Calculated properties

According to DD-PBE0, an O vacancy in amorphous In-Ga-Zn oxide (In:Ga:Zn = 1:2:1) (171-atom sample no. 5, Fermi level at the conduction band minimum, against ½O2) (remark: a learned potential made the glass; not checked against measurements; corrected for the glass's own relaxation) has a ΔE_f(min) + ΔE_m(long-range) for charge state +2 of 5.47 eV.

At the HSE06 (relaxed in HSE06) level, oxygen vacancy in amorphous indium–zinc oxide (In:Zn atomic ratio 1:3) (structure 1, 153 atoms per cell, E_F = E_C, μ = ½E(O2)) (remark: a learned potential made the glass; not checked against measurements) shows a ΔE_f(min) + ΔE_m(long-range) for charge state +2 of 3.10 eV.